Simulation summary

H_i defect in amorphous In-Ga-Zn oxide, cation ratio In:Ga:Zn = 10:1:1, mean over samples
functional: HISS + transition-state theory with r2SCAN prefactors
remark: a learned potential made the glass; the activation energy is too high, to judge by measurements
defect diffusivity at 100 °C in charge state +1, as log10(D in cm²/s): -21.4
defect diffusivity at 200 °C in charge state +1, as log10(D in cm²/s): -17.1
defect diffusivity at 300 °C in charge state +1, as log10(D in cm²/s): -14.3
defect diffusivity at 400 °C in charge state +1, as log10(D in cm²/s): -12.3

H_i defect in amorphous In-Ga-Mg oxide, cation ratio In:Ga:Mg = 1:1:1, 154-atom sample no. 3
functional: r2SCAN + transition-state theory
remark: a learned potential made the glass; the activation energy is too high, to judge by measurements on In-Ga-Zn oxides
defect diffusivity at 100 °C in charge state +1, as log10(D in cm²/s): -21.9
defect diffusivity at 200 °C in charge state +1, as log10(D in cm²/s): -17.5
defect diffusivity at 300 °C in charge state +1, as log10(D in cm²/s): -14.6
defect diffusivity at 400 °C in charge state +1, as log10(D in cm²/s): -12.6

interstitial H in amorphous In-Ga-Zn oxide (In:Ga:Zn = 2:1:1), 171-atom sample no. 5
functional: r2SCAN + transition-state theory
remark: a learned potential made the glass; the activation energy is too high, to judge by measurements
defect diffusivity at 100 °C in charge state +1, as log10(D in cm²/s): -21.5

hydrogen interstitial in low-density a-InGaZnO$_{4}$ with a density of 4.75 g cm⁻³, 168-atom sample no. 1
functional: HSE06 (relaxed in HSE06) + transition-state theory with r2SCAN prefactors
remark: a learned potential made the glass; the activation energy is too high, to judge by measurements
log10 D$_{eff}$ [cm²/s] (T = 100 °C, E$_{F}$ = CBM, trapping at q = -1): -15.6

H_i defect in amorphous In-Ga-Zn oxide, cation ratio In:Ga:Zn = 2:1:2, 161-atom sample no. 6
functional: HSE06 + transition-state theory with r2SCAN prefactors
remark: a learned potential made the glass; the activation energy is too high, to judge by measurements
defect diffusivity at 100 °C in charge state +1, as log10(D in cm²/s): -17.2
defect diffusivity at 200 °C in charge state +1, as log10(D in cm²/s): -13.9
defect diffusivity at 300 °C in charge state +1, as log10(D in cm²/s): -11.8
defect diffusivity at 400 °C in charge state +1, as log10(D in cm²/s): -10.3

interstitial H in non-crystalline In-Hf oxide of metal ratio In:Hf = 5:1, mean over samples
functional: HSE06 + transition-state theory with r2SCAN prefactors
remark: a learned potential made the glass; the activation energy is too high, to judge by measurements on In-Ga-Zn oxides
log10 D$_{eff}$ [cm²/s] (T = 100 °C, E$_{F}$ = CBM, trapping at q = -1): -18.0
log10 D$_{eff}$ [cm²/s] (T = 200 °C, E$_{F}$ = CBM, trapping at q = -1): -14.4
log10 D$_{eff}$ [cm²/s] (T = 300 °C, E$_{F}$ = CBM, trapping at q = -1): -12.1
log10 D$_{eff}$ [cm²/s] (T = 400 °C, E$_{F}$ = CBM, trapping at q = -1): -10.4

H_i defect in amorphous In-Ga-Zn oxide, cation ratio In:Ga:Zn = 1:3:6, 154-atom sample no. 3
functional: HSE06 (relaxed in HSE06) + transition-state theory with r2SCAN prefactors
remark: a learned potential made the glass; the activation energy is too high, to judge by measurements
log10 D$_{eff}$ [cm²/s] (T = 300 °C, E$_{F}$ = CBM, trapping at q = -1): -11.7

H_i defect in amorphous In-Al-Zn oxide, cation ratio In:Al:Zn = 3:1:2, mean over samples
functional: DD-PBE0 + transition-state theory with r2SCAN prefactors
remark: a learned potential made the glass; the activation energy is too high, to judge by measurements on In-Ga-Zn oxides
defect diffusivity at 100 °C in charge state +1, as log10(D in cm²/s): -18.6
defect diffusivity at 200 °C in charge state +1, as log10(D in cm²/s): -15.0
defect diffusivity at 300 °C in charge state +1, as log10(D in cm²/s): -12.6
defect diffusivity at 400 °C in charge state +1, as log10(D in cm²/s): -11.0

interstitial H in non-crystalline Ga-Zn oxide of metal ratio Ga:Zn = 1:2, 156-atom sample no. 5
functional: DD-PBE0 + transition-state theory with r2SCAN prefactors
remark: a learned potential made the glass; the activation energy is too high, to judge by measurements
defect diffusivity at 100 °C in charge state +1, as log10(D in cm²/s): -19.6
defect diffusivity at 200 °C in charge state +1, as log10(D in cm²/s): -15.8
defect diffusivity at 300 °C in charge state +1, as log10(D in cm²/s): -13.4
defect diffusivity at 400 °C in charge state +1, as log10(D in cm²/s): -11.7

interstitial H in amorphous In-Ga-Zn oxide (In:Ga:Zn = 1:3:2), 168-atom sample no. 3
functional: HSE06 + transition-state theory with r2SCAN prefactors
remark: a learned potential made the glass; the activation energy is too high, to judge by measurements
log10 D$_{eff}$ [cm²/s] (T = 100 °C, E$_{F}$ = CBM, trapping at q = -1): -23.0

interstitial H in amorphous In-Ga-Zn oxide (In:Ga:Zn = 2:2:1), mean over samples
functional: DD-PBE0 + transition-state theory with r2SCAN prefactors
remark: a learned potential made the glass; the activation energy is too high, to judge by measurements
log10 D$_{eff}$ [cm²/s] (T = 100 °C, E$_{F}$ = CBM, trapping at q = -1): -18.7
log10 D$_{eff}$ [cm²/s] (T = 200 °C, E$_{F}$ = CBM, trapping at q = -1): -15.0
log10 D$_{eff}$ [cm²/s] (T = 300 °C, E$_{F}$ = CBM, trapping at q = -1): -12.6
log10 D$_{eff}$ [cm²/s] (T = 400 °C, E$_{F}$ = CBM, trapping at q = -1): -11.0

interstitial H in non-crystalline Ga-Zn oxide of metal ratio Ga:Zn = 1:1, 162-atom sample no. 4
functional: r2SCAN + transition-state theory
remark: a learned potential made the glass; the activation energy is too high, to judge by measurements
log10 D$_{eff}$ [cm²/s] (T = 100 °C, E$_{F}$ = CBM, trapping at q = -1): -15.2
log10 D$_{eff}$ [cm²/s] (T = 200 °C, E$_{F}$ = CBM, trapping at q = -1): -12.4
log10 D$_{eff}$ [cm²/s] (T = 300 °C, E$_{F}$ = CBM, trapping at q = -1): -10.6
log10 D$_{eff}$ [cm²/s] (T = 400 °C, E$_{F}$ = CBM, trapping at q = -1): -9.4